CoGa2O4 [Fd-3m], +2% uniaxial strain along [110] by GGA-PBEsol → largest spin moment on one atom 2.448 μB
BaCa3Al2Nb2O12 [I4mm], on the lattice of BaSr3Al2Nb2O12 by HSE06@PBE → calculated band gap 3.03 eV
tetragonal Al2As3Ga3Sb2 [I-4m2], uniaxially strained by +0.75% along [110] by GGA-PBE → energy relative to the unstrained cell 0.280 meV/atom, uniaxial stress, positive in tension 0.492 GPa
monoclinic HfPtS2Se2 [Pm] by r2SCAN+rVV10 → calculated smallest direct gap 0.952 eV